First-principles data

Mg6ReO8 [Fm-3m] by r²SCAN -> magnetic moment per atom 0.00 μ_B/atom